DFT results

| formula | symmetry | case | measured | functional | remark | result |
|---|---|---|---|---|---|---|
| GaAl₂BN₄ | No. 156 | P = 9 GPa | - | HSE06@PBE | - | calculated band gap 5.14 eV |
| Cs₂NiF₄ | No. 139 | - | - | r2SCAN | - | net moment 0.00 μB/atom |
| InScO₃ | No. 161 | - | - | LDA | doubtful: it includes the strain energy of another functional's geometry | energy of formation -2.84 eV/atom |
| SnPb₃O₄ | No. 107 | -2.4% biaxial strain parallel to (001) | - | rev-vdW-DF2 | - | volume 19.5 Å³/atom |
| ordered AlSe₀.₅S₀.₅ | - | ultrathin sheet, at the lattice parameters of Ga₂SeS | - | LDA | - | lowest optical phonon at the zone centre (negative if imaginary) 70.29 cm⁻¹ |
| Na₃V₆N₁₁ | No. 100 | - | - | r2SCAN | - | volume 13.9 Å³/atom |
| ordered Hf₀.₆Ti₀.₄N | No. 166 | +2% strain applied along the [0001] axis | - | rev-vdW-DF2 | - | density of states within about 0.2 eV of the Fermi level 0.365 states/eV per atom |
| KAlO2 | Fd-3m | - | a = 7.8 Å (cubic, C9 type) | PBEsol | - | lattice constant a 8.009 Å; density 2.536 g/cm³; mean distance to the nearest neighbour 2.131 Å |
| BaPbSn₂O₆ | No. 123 | -1.6% biaxial strain parallel to (001) | - | r2SCAN | - | calculated band gap 1.57 eV |
| HfSiC₂ | No. 8 | - | - | HSE06 | - | calculated smallest direct gap 1.516 eV |
| ordered Hf₀.₅Zr₀.₅S₂ | - | ultrathin sheet, uniaxial strain εxx = +3.6%, x ∥ shortest lattice vector | - | PBE | - | ionization energy 6.45 eV |
| CrCTe | No. 31 | - | - | LDA | - | net moment 0.72 μB/atom |